Q: What does HSE06 (relaxed in HSE06) give for the N_O defect in melt-quenched amorphous InGaZnO$_4$ (quench rate: 270 K/ps) (at an O site originally bonded to Zn at 1.93 Å, In at 2.06 Å, In at 2.13 Å) (remark: a learned potential made the glass; not checked against measurements, and a related check on crystals missed; one site in one model)?
A: The transition level below conduction band (0/-1) is -0.05 eV and the transition level above valence band (0/-1) is 2.56 eV.

Task: estimate the HSE06 result for Sc$_{Si}$ in alpha-quartz silicon(IV) oxide (P3$_2$21) (charge 0, spin 1/2, about C1 symmetry) (remark: HSE06, which gave the structure, may spread the hole too far).
Answer: net spin on all the O atoms 1.03 electrons, net spin on all the Sc atoms -0.02 electrons and net spin on all the Si atoms -0.01 electrons